DFT results

r2SCAN run on a-B25Ni50Ta8W17 (remark: a learned potential made the glass) finished: density = 11.9 g/cm³
r²SCAN+rVV10 run on melt-quenched amorphous As21Ga29Ge11Se39 (remark: a learned potential made the glass) finished: mean Born charge (As) = -0.58 e, mean Born charge (Ga) = 2.40 e, mean Born charge (Ge) = 1.78 e, mean Born charge (Se) = -1.93 e